Formula & Symmetry & Case & Theory & Result \\
\hline
In2Pd4Ti3 & P-3m1 & - & PBEsol+SOC & average DOS within approximately ±0.2 eV of the Fermi level 0.851 states/eV per atom; max. atomic spin moment ms 0.305 μ_B; largest magnitude of the atomic orbital moment μL 0.002 μ_B \\
Ni5Al & P-62m & (10-10) surface, 14.9 Å film & HSE & average DOS within approximately ±0.2 eV of the Fermi level 0.238 states/eV per atom; spin polarization around the Fermi energy -1.34 %; max. atomic spin moment ms 0.908 μ_B \\
MoAs2(010) slab & Cmc21 & thickness t = 11.7 Å & optB88-vdW & average DOS within approximately ±0.2 eV of the Fermi level 0.323 states/eV per atom \\
Ag3NiHf2(110) slab & P4mm & thickness t = 7.2 Å & AM05 & average DOS within approximately ±0.2 eV of the Fermi level 0.662 states/eV per atom; max. atomic spin moment ms 0.002 μ_B \\
Pd3Co(110) slab & P4/mmm & thickness t = 3.8 Å & HSE12s & average DOS within approximately ±0.2 eV of the Fermi level 0.318 states/eV per atom; max. atomic spin moment ms 2.725 μ_B \\
Pd2MgSr(11-20) slab & R-3m & thickness t = 6.8 Å & r²SCAN+rVV10 & average DOS within approximately ±0.2 eV of the Fermi level 0.480 states/eV per atom \\
Al3Ni2Pd(110) slab & P4/mmm & thickness t = 10.3 Å & r²SCAN & average DOS within approximately ±0.2 eV of the Fermi level 0.431 states/eV per atom \\
GaAgAu2Sc4(11-20) slab & R-3m & thickness t = 11.9 Å & vdW-DF-C09 & average DOS within approximately ±0.2 eV of the Fermi level 0.881 states/eV per atom \\
CuAgLaGe2(100) slab & I-4m2 & thickness t = 8.5 Å & vdW-DF3-opt2 & average DOS within approximately ±0.2 eV of the Fermi level 0.546 states/eV per atom \\
Al2AuZr(100) slab & Cmcm & thickness t = 10.2 Å & AM05 & average DOS within approximately ±0.2 eV of the Fermi level 0.659 states/eV per atom \\
PtLa(110) slab & Fm-3m & thickness t = 4.2 Å & HSE & average DOS within approximately ±0.2 eV of the Fermi level 0.732 states/eV per atom \\
SnIn2Ti5 & I4/mmm & - & r²SCAN & average DOS within approximately ±0.2 eV of the Fermi level 0.941 states/eV per atom \\
L12-ordered Cu3Ag & - & - & GGA-PBEsol & average DOS within approximately ±0.2 eV of the Fermi level 0.308 states/eV per atom \\
AgCo(11-20) slab & P3m1 & thickness t = 8.1 Å & GGA-PBEsol & average DOS within approximately ±0.2 eV of the Fermi level 0.756 states/eV per atom; spin polarization around the Fermi energy -46.42 %; max. atomic spin moment ms 1.870 μ_B \\
Ba8Ca & I4/mmm & (001) surface, 9.4 Å film & GGA-PBEsol & average DOS within approximately ±0.2 eV of the Fermi level 1.781 states/eV per atom \\
HgSnBi2 & R-3m & - & OFR2 & average DOS within approximately ±0.2 eV of the Fermi level 0.576 states/eV per atom; mean magnitude of the group velocity on the Fermi surface 9.922 10⁵ m/s \\